Relaxed structures from a DFT study of an O vacancy in a stack of monoclinic HfO2(001) between Ti3AlC(001) electrodes

They can include metastable forms and reference structures, such as a clean host or a free molecule. Learned potentials proposed many of the starting structures, and made any amorphous part.

A periodic cell (Al24C16Hf60O119Ti56, net moment 0.5 μB), relaxed in r2SCAN:
275
Lattice="11.465 0 0 0.1213 11.555 0 -0.1703 -0.0264 27.0617" pbc="T T T"
Ti 2.625 6.088 0.037
Al 11.097 0.045 0.071
Al 8.315 3.094 0.211
Al 5.469 5.802 0.213
Al 2.598 8.809 0.191
Ti 3.945 1.586 1.84
Ti 6.928 10.224 1.793
C 2.496 0.132 1.944
Ti 1.109 1.596 1.859
Ti 1.148 4.437 1.884
Ti 9.749 7.337 1.932
C 8.246 0.119 1.976
Ti 6.786 1.524 2
Ti 3.962 4.415 2.031
Ti 6.936 7.375 1.976
C 5.472 8.782 1.986
C 11.209 8.786 2.031
Ti 9.768 10.215 1.964
Ti 4.101 10.274 1.992
Ti 9.702 1.567 2.071
C 5.413 3.002 2.088
C 11.142 3.014 2.051
Ti 9.774 4.504 2.132
C 2.578 5.892 2.107
C 8.312 5.899 2.072
Ti 1.099 7.278 2.064
Ti 4.037 7.327 2.134
Ti 1.193 10.224 2.103
Ti 6.87 4.453 2.223
Ti 8.154 0.035 4.081
Al 5.375 0.115 4.107
Al 11.108 0.137 4.085
Ti 2.582 0.229 4.063
Al 2.542 3.001 4.128
Ti 11.259 3.059 4.146
Ti 11.111 8.698 4.122
Al 2.615 8.775 4.113
Al 8.33 8.784 4.113
Ti 5.571 8.87 4.095
Ti 5.316 2.908 4.172
Al 8.28 2.987 4.156
Ti 2.49 5.783 4.183
Al 5.44 5.899 4.172
Al 11.172 5.891 4.179
Ti 8.37 5.994 4.208
Ti 1.168 10.229 6.037
Ti 9.693 1.543 6.13
C 2.504 0.117 6.159
C 8.239 0.107 6.172
C 11.129 3.001 6.244
Ti 6.875 4.432 6.194
Ti 4.016 7.343 6.157
C 5.467 8.784 6.176
C 11.189 8.779 6.225
Ti 9.74 10.19 6.173
Ti 4.098 10.28 6.204
Ti 6.761 1.478 6.286
Ti 1.127 1.599 6.271
C 5.42 2.99 6.271
Ti 3.957 4.416 6.28
Ti 9.766 4.494 6.27
C 2.57 5.898 6.29
Ti 1.093 7.29 6.289
Ti 6.928 7.375 6.296
Ti 3.949 1.554 6.387
C 8.295 5.9 6.379
Ti 9.729 7.359 6.419
Ti 6.919 10.212 6.371
Ti 1.133 4.434 6.453
Al 2.593 8.885 8.03
Al 11.061 0.044 8.068
Al 8.305 2.929 8.07
Al 5.431 5.868 8.118
Ti 2.287 -0.005 8.267
Ti 8.307 0.185 8.29
Al 2.61 3.064 8.293
Al 11.119 5.865 8.271
Ti 5.407 8.613 8.262
Ti 11.345 8.97 8.347
Al 5.322 0.07 8.351
Ti 11.123 2.757 8.376
Ti 5.373 3.194 8.35
Ti 2.679 6.159 8.437
Al 8.431 8.945 8.426
Ti 8.308 5.526 8.547
O 3.565 3.209 9.922
O 2.452 0.714 10.02
O 10.303 5.848 9.954
O 5.748 8.275 10.14
O 8.024 0.912 10.157
O 0.232 2.37 10.342
O 11.279 8.594 10.269
O 5.263 11.477 10.301
O 7.575 4.816 10.529
O 2.563 6.724 10.46
Hf 6.398 6.423 10.888
Hf 1.804 8.527 10.882
Hf 4.029 1.549 11.022
Hf 10.92 4.116 10.962
Hf 7.751 2.824 11.109
Hf 8.816 10.912 11.105
Hf 0.827 0.634 11.242
Hf 3.18 4.932 11.216
Hf 10.122 7.363 11.353
Hf 5.412 9.771 11.384
O 5.804 2.503 11.495
O 8.105 7.242 11.644
O 10.377 0.097 11.734
O 1.204 4.686 11.705
O 3.471 9.402 11.683
O 5.073 5.366 12.089
O 9.599 3.087 12.158
O 7.325 10.041 12.248
O 2.717 0.759 12.44
O 0.542 7.602 12.411
O 1.221 10.168 12.48
O 3.517 3.162 12.553
O 10.375 5.584 12.583
O 5.82 7.846 12.65
O 8.082 0.905 12.657
O 9.687 8.768 12.893
O 0.457 1.656 13.047
O 7.366 3.835 13.064
O 2.848 6.048 13.137
O 5.078 10.828 13.175
Hf 5.395 3.54 13.446
Hf 9.94 1.228 13.526
Hf 7.693 8.187 13.499
Hf 3.054 10.453 13.534
Hf 0.847 5.825 13.554
Hf 9.06 4.544 13.893
Hf 4.513 6.845 13.924
Hf 11.451 9.17 13.9
Hf 6.873 11.504 13.945
Hf 2.21 2.219 13.979
O 5.776 1.724 14.252
O 1.265 3.998 14.334
O 8.203 6.387 14.283
O 3.548 8.616 14.294
O 10.557 11.002 14.346
O 5.435 5.149 14.832
O 9.975 2.872 14.853
O 0.886 7.462 14.947
O 7.769 9.798 14.882
O 3.076 0.505 14.974
O 8.449 0.795 15.205
O 3.87 3.106 15.175
O 10.794 5.415 15.184
O 6.239 7.734 15.204
O 1.63 10.027 15.174
O 8.048 4.257 15.724
O 10.323 8.81 15.672
O 1.115 1.895 15.778
O 3.544 6.565 15.817
O 5.886 11.212 15.814
Hf 4.753 1.418 16.142
Hf 0.203 3.727 16.141
Hf 7.118 6.055 16.135
Hf 9.454 10.654 16.134
Hf 2.549 8.333 16.162
Hf 8.507 2.438 16.538
Hf 1.606 0.093 16.593
Hf 3.945 4.718 16.556
Hf 10.858 7.045 16.559
Hf 6.288 9.361 16.569
O 6.495 2.172 16.89
O 1.938 4.457 16.916
O 4.278 9.108 16.908
O 8.847 6.707 16.971
O 11.187 11.297 16.968
O 10.391 2.698 17.486
O 5.842 5.026 17.51
O 1.281 7.315 17.545
O 8.191 9.634 17.539
O 3.506 0.388 17.552
O 8.791 0.552 17.788
O 4.222 2.844 17.777
O 11.142 5.171 17.811
O 6.581 7.483 17.809
O 2.019 9.776 17.844
O 1.229 1.097 18.414
O 8.133 3.487 18.362
O 3.585 5.677 18.446
O 10.478 8.117 18.366
O 5.919 10.325 18.428
Hf 6.125 3.148 18.738
Hf 10.68 0.815 18.759
Hf 1.574 5.433 18.781
Hf 8.472 7.77 18.787
Hf 3.916 10.069 18.798
Hf 2.974 1.805 19.192
Hf 9.857 4.167 19.172
Hf 5.316 6.461 19.198
Hf 0.733 8.756 19.219
Hf 7.656 11.077 19.191
O 6.591 1.329 19.52
O 1.967 3.569 19.526
O 4.308 8.224 19.547
O 11.317 10.584 19.644
O 9.037 6.022 19.68
O 3.873 0.133 20.141
O 10.735 2.483 20.063
O 1.619 7.073 20.143
O 6.243 4.765 20.166
O 8.551 9.383 20.198
O 9.214 0.394 20.381
O 4.654 2.734 20.35
O 6.986 7.329 20.408
O 0.107 5.006 20.463
O 2.419 9.639 20.556
O 8.769 3.841 20.964
O 11.088 8.405 21.03
O 6.594 10.796 21
O 1.926 1.462 21.08
O 4.317 6.16 21.057
Hf 5.487 0.999 21.335
Hf 0.964 3.278 21.369
Hf 7.896 5.654 21.44
Hf 3.355 7.933 21.442
Hf 10.233 10.275 21.433
Hf 9.217 2.036 21.734
Hf 4.818 4.321 21.801
Hf 0.191 6.627 21.825
Hf 7.066 8.99 21.815
Hf 2.392 11.218 21.96
O 2.766 3.935 22.131
O 7.251 1.629 22.207
O 5.034 8.71 22.22
O 0.459 10.855 22.449
O 11.119 2.202 22.539
O 9.701 5.951 22.512
O 2.054 6.849 22.679
O 4.183 0.025 22.782
O 6.65 4.649 22.829
O 9.532 0.176 22.95
O 5 2.442 22.888
O 7.425 7.215 22.964
O 0.49 4.707 23.146
O 2.792 9.332 23.307
O 8.834 3.118 23.58
O 11.272 7.783 23.604
O 6.706 10.047 23.645
O 4.401 5.312 23.672
O 1.887 0.732 23.894
Hf 2.442 4.885 23.932
Hf 11.316 0.824 24.062
Hf 6.933 2.526 24.075
Hf 9.303 7.367 24.058
Hf 4.734 9.765 24.107
Hf 3.735 1.587 24.322
Hf 10.248 4.314 24.309
Hf 8.518 10.655 24.296
Hf 6.116 6.171 24.427
Hf 1.559 8.161 24.522
O 7.478 0.797 24.915
O 5.326 7.977 24.877
O 2.629 3.22 25.033
O 8.158 5.927 24.997
O 11.117 2.637 25.059
O 2.228 6.411 25.181
O 5.304 2.431 25.3
O 8.998 8.909 25.341
O 4.318 11.463 25.4
O 10.175 11.523 25.471
Ti 8.155 0.375 26.907
Al 2.426 3.049 26.948
Ti 5.202 8.494 26.903
Ti 2.513 11.419 26.894
Al 5.167 0.034 27.028
Ti 10.885 3.039 26.973
Ti 8.028 5.693 26.975
Al 10.916 5.833 26.963
Ti 11.103 8.74 26.994
Ti 5.469 3.108 27.057
Al 8.255 8.802 27.057

A periodic cell (Al24C16Hf60O119Ti56, net moment 2 μB), relaxed in r2SCAN:
275
Lattice="11.465 0 0 0.1213 11.555 0 -0.1703 -0.0264 27.0617" pbc="T T T"
Al 5.273 0.035 0.007
Ti 5.62 3.12 0.002
Ti 2.596 6.072 0.039
Al 8.385 8.833 -0.002
Al 11.015 0.042 0.057
Al 8.29 3.09 0.21
Al 5.423 5.795 0.213
Al 2.543 8.813 0.174
Ti 1.084 1.59 1.836
Ti 6.874 10.22 1.824
Ti 3.914 1.571 1.856
Ti 1.101 4.437 1.872
Ti 9.724 7.312 1.922
C 2.463 0.119 1.962
C 8.208 0.106 2.013
Ti 6.758 1.526 2.006
Ti 9.675 1.538 2.044
C 11.11 2.998 2.047
Ti 3.92 4.403 2.034
Ti 1.074 7.283 2.045
Ti 6.904 7.368 1.985
C 5.431 8.765 1.992
C 11.17 8.769 2.002
Ti 4.041 10.24 2.009
Ti 9.714 10.189 1.968
C 5.375 2.998 2.092
Ti 9.735 4.483 2.114
C 2.537 5.881 2.107
C 8.279 5.886 2.089
Ti 4.004 7.306 2.132
Ti 1.127 10.238 2.07
Ti 6.825 4.454 2.23
Ti 8.123 0.024 4.095
Al 5.339 0.104 4.111
Al 11.072 0.127 4.083
Ti 2.532 0.219 4.068
Al 2.507 2.991 4.13
Ti 11.223 3.045 4.141
Ti 11.082 8.695 4.107
Al 2.573 8.765 4.109
Al 8.298 8.768 4.118
Ti 5.532 8.852 4.099
Ti 5.285 2.904 4.176
Al 8.255 2.975 4.158
Ti 2.457 5.774 4.181
Al 5.405 5.89 4.177
Al 11.14 5.881 4.169
Ti 8.339 5.976 4.215
Ti 1.133 10.223 6.042
Ti 9.671 1.526 6.137
C 2.474 0.107 6.163
C 8.211 0.096 6.18
C 11.101 2.991 6.241
Ti 6.842 4.425 6.196
Ti 3.989 7.33 6.161
C 5.436 8.773 6.18
C 11.16 8.767 6.217
Ti 9.711 10.176 6.171
Ti 4.064 10.266 6.2
Ti 6.736 1.472 6.284
Ti 1.101 1.591 6.275
C 5.391 2.979 6.274
Ti 3.926 4.405 6.279
Ti 9.734 4.478 6.272
C 2.54 5.888 6.288
Ti 1.068 7.284 6.284
Ti 6.9 7.366 6.298
Ti 3.922 1.542 6.384
Ti 1.102 4.426 6.449
C 8.267 5.889 6.381
Ti 9.704 7.344 6.417
Ti 6.886 10.204 6.367
Al 2.565 8.875 8.026
Al 11.038 0.031 8.073
Al 8.277 2.913 8.067
Al 5.404 5.856 8.128
Al 5.303 0.061 8.346
Ti 8.286 0.168 8.291
Al 2.587 3.058 8.294
Al 11.099 5.857 8.266
Ti 5.378 8.606 8.263
Ti 11.315 8.957 8.346
Ti 2.389 11.539 8.27
Ti 11.102 2.746 8.377
Ti 5.343 3.182 8.353
Ti 2.652 6.151 8.434
Al 8.405 8.934 8.415
Ti 8.277 5.504 8.544
O 3.573 3.201 9.912
O 2.463 0.709 10.019
O 10.334 5.843 9.963
O 5.743 8.269 10.136
O 8.034 0.922 10.153
O 0.241 2.36 10.337
O 11.28 8.598 10.275
O 5.272 11.473 10.298
O 7.595 4.826 10.529
O 2.566 6.724 10.457
Hf 6.413 6.429 10.887
Hf 1.816 8.532 10.875
Hf 4.045 1.546 11.017
Hf 10.948 4.111 10.964
Hf 7.768 2.833 11.103
Hf 8.83 10.923 11.097
Hf 0.845 0.63 11.245
Hf 3.204 4.934 11.206
Hf 10.144 7.353 11.359
Hf 5.433 9.769 11.382
O 5.821 2.507 11.485
O 8.126 7.253 11.633
O 10.395 0.096 11.732
O 1.232 4.678 11.704
O 3.49 9.4 11.679
O 5.096 5.367 12.088
O 9.618 3.087 12.156
O 7.35 10.04 12.244
O 2.739 0.757 12.438
O 0.567 7.6 12.41
O 3.54 3.161 12.547
O 1.241 10.168 12.476
O 10.403 5.579 12.585
O 5.844 7.846 12.646
O 8.103 0.905 12.652
O 9.713 8.752 12.906
O 0.48 1.655 13.047
O 7.388 3.836 13.059
O 2.874 6.049 13.131
O 5.102 10.826 13.172
Hf 5.417 3.539 13.44
Hf 9.962 1.226 13.521
Hf 7.719 8.186 13.497
Hf 3.078 10.451 13.529
Hf 0.876 5.824 13.551
Hf 9.085 4.539 13.888
Hf 4.539 6.842 13.92
Hf 0.013 9.167 13.899
Hf 6.899 11.5 13.941
Hf 2.238 2.217 13.976
O 5.804 1.722 14.246
O 1.295 3.997 14.329
O 8.229 6.383 14.274
O 3.578 8.616 14.291
O 10.581 10.998 14.338
O 10.006 2.87 14.849
O 5.464 5.148 14.829
O 0.919 7.46 14.945
O 7.8 9.797 14.88
O 3.108 0.503 14.972
O 8.478 0.794 15.197
O 3.901 3.106 15.169
O 10.824 5.414 15.179
O 6.27 7.734 15.201
O 1.66 10.026 15.169
O 8.078 4.255 15.719
O 10.361 8.813 15.678
O 1.154 1.898 15.779
O 3.577 6.565 15.813
O 5.917 11.209 15.81
Hf 4.787 1.417 16.136
Hf 0.239 3.729 16.136
Hf 7.152 6.054 16.13
Hf 9.487 10.655 16.129
Hf 2.583 8.333 16.155
Hf 8.543 2.436 16.53
Hf 1.645 0.093 16.588
Hf 3.983 4.718 16.551
Hf 10.893 7.042 16.556
Hf 6.325 9.36 16.566
O 6.531 2.167 16.885
O 1.975 4.464 16.906
O 4.315 9.103 16.906
O 8.881 6.707 16.964
O 11.223 11.309 16.951
O 10.427 2.696 17.477
O 5.882 5.023 17.505
O 1.32 7.312 17.542
O 8.228 9.631 17.538
O 3.548 0.386 17.554
O 8.827 0.549 17.779
O 4.26 2.844 17.772
O 11.179 5.17 17.802
O 6.62 7.482 17.806
O 2.057 9.774 17.835
O 1.272 1.091 18.414
O 8.172 3.484 18.352
O 3.627 5.68 18.443
O 10.518 8.103 18.368
O 5.957 10.329 18.426
Hf 10.719 0.816 18.746
Hf 6.166 3.147 18.729
Hf 1.614 5.441 18.769
Hf 8.511 7.765 18.785
Hf 3.955 10.063 18.79
Hf 3.017 1.804 19.186
Hf 9.896 4.164 19.163
Hf 5.362 6.459 19.195
Hf 0.773 8.752 19.214
Hf 7.697 11.072 19.187
O 6.641 1.329 19.52
O 2.013 3.57 19.505
O 4.359 8.224 19.545
O 11.343 10.573 19.612
O 9.076 6.016 19.671
O 10.78 2.481 20.051
O 1.668 7.073 20.142
O 3.906 0.124 20.153
O 6.288 4.762 20.157
O 8.602 9.382 20.198
O 4.702 2.726 20.344
O 9.255 0.397 20.371
O 0.151 5.013 20.446
O 7.036 7.333 20.408
O 2.47 9.631 20.538
O 8.801 3.835 20.951
O 11.141 8.411 21.035
O 6.649 10.795 21.005
O 1.973 1.471 21.08
O 4.376 6.165 21.06
Hf 5.546 1.001 21.334
Hf 1.021 3.295 21.342
Hf 7.942 5.656 21.441
Hf 3.419 7.936 21.441
Hf 10.274 10.281 21.417
Hf 9.246 2.036 21.719
Hf 4.876 4.315 21.793
Hf 0.243 6.632 21.824
Hf 7.139 8.993 21.832
Hf 2.482 11.211 21.922
O 2.825 3.934 22.111
O 7.295 1.623 22.221
O 5.1 8.721 22.225
O 0.525 10.886 22.371
O 11.134 2.292 22.537
O 9.753 5.924 22.504
O 2.115 6.855 22.673
O 4.261 0.024 22.782
O 6.697 4.655 22.827
O 9.582 0.187 22.939
O 5.052 2.445 22.892
O 7.491 7.21 22.961
O 0.578 4.71 23.108
O 2.848 9.341 23.294
O 8.865 3.122 23.578
O 11.33 7.749 23.618
O 4.445 5.302 23.66
O 6.812 10.032 23.681
O 1.954 0.696 23.868
Hf 2.507 4.87 23.923
Hf -0.053 0.807 23.963
Hf 6.988 2.505 24.096
Hf 9.36 7.285 24.103
Hf 4.812 9.782 24.103
Hf 10.37 4.219 24.242
Hf 3.783 1.581 24.318
Hf 6.132 6.195 24.421
Hf 8.659 10.615 24.351
Hf 1.628 8.137 24.505
O 7.614 0.776 24.94
O 5.327 7.983 24.878
O 2.658 3.197 25.018
O 11.172 2.545 25.075
O 8.092 6.003 25.071
O 2.254 6.385 25.175
O 5.356 2.378 25.308
O 10.586 11.221 25.323
O 9.09 8.846 25.391
O 4.309 11.452 25.409
Al 2.411 3.031 26.948
Al 10.873 5.811 26.913
Ti 5.164 8.495 26.912
Ti 2.53 11.437 26.932
Ti 7.923 0.361 26.969
Ti 10.88 2.997 26.966
Ti 7.96 5.692 27.003
Ti 11.028 8.746 26.96

A periodic cell (Al24C16Hf60O119Ti56, net moment 0.4 μB), relaxed in r2SCAN:
275
Lattice="11.465 0 0 0.1213 11.555 0 -0.1703 -0.0264 27.0617" pbc="T T T"
Al 5.275 0.042 0.004
Ti 5.62 3.126 -0.001
Ti 2.595 6.077 0.035
Al 11.019 0.042 0.053
Al 8.289 3.093 0.212
Al 5.43 5.799 0.207
Al 2.546 8.815 0.172
Ti 1.079 1.589 1.832
Ti 6.877 10.222 1.821
Ti 3.91 1.578 1.853
Ti 1.108 4.433 1.877
Ti 9.723 7.32 1.921
C 2.462 0.124 1.958
C 8.208 0.112 2.011
Ti 6.756 1.528 2.005
Ti 9.674 1.544 2.046
C 11.109 3.001 2.045
Ti 3.924 4.41 2.03
Ti 1.072 7.284 2.043
Ti 6.905 7.372 1.979
C 5.432 8.77 1.988
C 11.17 8.776 2.006
Ti 4.043 10.247 2.005
Ti 9.717 10.197 1.964
C 5.376 3.002 2.089
Ti 9.736 4.487 2.122
C 2.538 5.885 2.103
C 8.28 5.891 2.08
Ti 4.004 7.311 2.127
Ti 1.132 10.238 2.068
Ti 6.828 4.457 2.226
Ti 8.124 0.029 4.094
Al 5.339 0.109 4.109
Al 11.073 0.13 4.082
Ti 2.532 0.223 4.065
Al 2.508 2.995 4.127
Ti 11.225 3.047 4.141
Ti 11.082 8.699 4.107
Al 2.574 8.769 4.106
Al 8.298 8.774 4.116
Ti 5.533 8.856 4.096
Ti 5.285 2.909 4.173
Al 8.253 2.98 4.156
Ti 2.459 5.779 4.178
Al 5.406 5.895 4.174
Al 11.141 5.885 4.169
Ti 8.338 5.983 4.21
Ti 1.134 10.227 6.04
Ti 9.67 1.532 6.136
C 2.474 0.112 6.161
C 8.21 0.101 6.178
C 11.101 2.995 6.24
Ti 6.842 4.43 6.194
Ti 3.989 7.335 6.159
C 5.436 8.778 6.177
C 11.16 8.773 6.216
Ti 9.711 10.181 6.171
Ti 4.064 10.271 6.198
Ti 6.736 1.477 6.282
Ti 1.1 1.595 6.273
C 5.391 2.984 6.27
Ti 3.927 4.411 6.278
Ti 9.735 4.484 6.267
C 2.54 5.893 6.286
Ti 1.068 7.288 6.281
Ti 6.9 7.37 6.297
Ti 3.921 1.547 6.382
Ti 1.103 4.431 6.446
C 8.267 5.894 6.379
Ti 9.704 7.349 6.414
Ti 6.886 10.209 6.365
Al 2.565 8.88 8.023
Al 11.038 0.037 8.072
Al 8.275 2.919 8.067
Al 5.403 5.862 8.126
Al 5.302 0.067 8.345
Ti 8.285 0.173 8.29
Al 2.586 3.062 8.292
Ti 5.345 3.187 8.349
Al 11.098 5.862 8.264
Ti 5.378 8.611 8.261
Ti 11.316 8.962 8.343
Ti 2.388 11.545 8.268
Ti 11.1 2.752 8.374
Ti 2.651 6.156 8.432
Al 8.405 8.938 8.415
Ti 8.281 5.512 8.544
O 3.566 3.207 9.912
O 2.459 0.714 10.017
O 10.321 5.85 9.958
O 5.741 8.276 10.135
O 8.029 0.925 10.152
O 0.237 2.37 10.335
O 11.278 8.603 10.271
O 5.267 11.48 10.295
O 7.589 4.83 10.528
O 2.563 6.731 10.454
Hf 6.408 6.435 10.884
Hf 1.812 8.538 10.873
Hf 4.039 1.553 11.016
Hf 10.94 4.119 10.96
Hf 7.762 2.837 11.101
Hf 8.827 10.926 11.096
Hf 0.839 0.638 11.242
Hf 3.198 4.941 11.204
Hf 10.137 7.362 11.355
Hf 5.427 9.776 11.379
O 5.815 2.513 11.486
O 8.12 7.258 11.634
O 10.389 0.105 11.731
O 1.225 4.688 11.702
O 3.484 9.408 11.678
O 5.089 5.375 12.086
O 9.612 3.095 12.153
O 7.342 10.048 12.242
O 2.732 0.766 12.437
O 0.559 7.609 12.408
O 3.533 3.17 12.546
O 1.235 10.177 12.474
O 10.396 5.588 12.582
O 5.837 7.855 12.645
O 8.097 0.914 12.651
O 9.706 8.767 12.898
O 0.474 1.664 13.045
O 7.381 3.845 13.058
O 2.867 6.059 13.13
O 5.095 10.837 13.169
Hf 5.411 3.548 13.438
Hf 9.955 1.235 13.519
Hf 0.869 5.833 13.548
Hf 7.713 8.196 13.494
Hf 3.072 10.461 13.527
Hf 9.078 4.549 13.885
Hf 4.533 6.852 13.918
Hf 11.47 9.177 13.895
Hf 6.892 11.51 13.938
Hf 2.231 2.227 13.974
O 5.797 1.731 14.245
O 1.288 4.006 14.327
O 8.223 6.394 14.274
O 3.571 8.626 14.289
O 10.575 11.008 14.337
O 9.998 2.881 14.846
O 5.457 5.158 14.827
O 0.911 7.47 14.943
O 7.793 9.807 14.878
O 3.101 0.513 14.97
O 8.471 0.804 15.196
O 3.894 3.115 15.168
O 10.817 5.425 15.177
O 6.263 7.744 15.199
O 1.653 10.036 15.167
O 8.07 4.265 15.717
O 10.351 8.821 15.673
O 1.145 1.908 15.777
O 3.569 6.575 15.812
O 5.909 11.219 15.808
Hf 4.78 1.427 16.134
Hf 0.231 3.739 16.133
Hf 7.145 6.064 16.128
Hf 9.48 10.665 16.127
Hf 2.576 8.343 16.153
Hf 8.534 2.446 16.528
Hf 3.975 4.728 16.549
Hf 1.636 0.103 16.586
Hf 10.885 7.052 16.553
Hf 6.317 9.37 16.564
O 6.523 2.178 16.884
O 1.967 4.474 16.904
O 4.307 9.115 16.904
O 8.874 6.716 16.965
O 11.215 11.316 16.952
O 10.419 2.707 17.474
O 5.873 5.034 17.503
O 1.311 7.323 17.54
O 8.22 9.642 17.536
O 3.539 0.397 17.552
O 8.819 0.56 17.778
O 4.252 2.855 17.77
O 11.172 5.181 17.801
O 6.612 7.493 17.804
O 2.049 9.785 17.834
O 1.263 1.103 18.411
O 8.163 3.497 18.351
O 3.619 5.69 18.44
O 10.51 8.118 18.364
O 5.95 10.339 18.425
Hf 10.71 0.828 18.745
Hf 6.158 3.158 18.728
Hf 1.606 5.451 18.768
Hf 8.503 7.778 18.782
Hf 3.948 10.075 18.788
Hf 3.009 1.815 19.185
Hf 9.887 4.177 19.16
Hf 5.353 6.471 19.192
Hf 0.765 8.764 19.21
Hf 7.689 11.085 19.185
O 6.631 1.341 19.518
O 2.004 3.581 19.504
O 4.35 8.235 19.542
O 11.339 10.587 19.615
O 9.069 6.03 19.671
O 10.77 2.494 20.046
O 1.659 7.085 20.139
O 3.899 0.137 20.15
O 6.28 4.775 20.157
O 8.593 9.395 20.198
O 4.692 2.74 20.343
O 9.248 0.409 20.369
O 0.143 5.025 20.446
O 7.026 7.345 20.403
O 2.461 9.643 20.538
O 8.795 3.848 20.949
O 11.131 8.421 21.029
O 6.64 10.809 21.003
O 1.967 1.482 21.079
O 4.365 6.176 21.057
Hf 5.536 1.014 21.333
Hf 1.011 3.306 21.342
Hf 7.931 5.665 21.435
Hf 3.408 7.947 21.438
Hf 10.271 10.294 21.415
Hf 9.241 2.048 21.719
Hf 4.864 4.328 21.793
Hf 0.235 6.643 21.819
Hf 7.125 9.006 21.827
Hf 2.471 11.224 21.924
O 2.812 3.949 22.111
O 7.287 1.639 22.217
O 5.09 8.732 22.219
O 0.517 10.895 22.376
O 11.132 2.287 22.525
O 9.744 5.943 22.504
O 2.104 6.867 22.671
O 4.251 0.035 22.78
O 6.689 4.663 22.826
O 9.572 0.198 22.935
O 5.041 2.458 22.89
O 7.472 7.22 22.953
O 0.559 4.724 23.12
O 2.843 9.349 23.293
O 8.862 3.134 23.576
O 11.317 7.778 23.606
O 4.436 5.315 23.66
O 6.8 10.045 23.675
O 1.946 0.707 23.871
Hf 2.495 4.88 23.925
Hf -0.062 0.829 23.969
Hf 6.981 2.524 24.091
Hf 9.34 7.331 24.069
Hf 4.803 9.787 24.102
Hf 3.778 1.589 24.32
Hf 10.342 4.261 24.261
Hf 8.643 10.635 24.348
Hf 6.133 6.194 24.423
Hf 1.615 8.151 24.501
O 7.602 0.794 24.936
O 5.332 7.989 24.874
O 2.653 3.206 25.017
O 8.118 6.004 25.047
O 11.155 2.579 25.062
O 2.24 6.397 25.173
O 5.351 2.388 25.305
O 10.553 11.257 25.324
O 9.079 8.857 25.387
O 4.311 11.457 25.407
Al 2.409 3.036 26.946
Al 10.879 5.811 26.937
Ti 5.167 8.496 26.907
Ti 2.527 11.439 26.925
Ti 7.93 0.363 26.962
Ti 10.874 3.018 26.961
Ti 7.975 5.691 26.99
Ti 11.031 8.733 26.964
Al 8.216 8.813 27.058
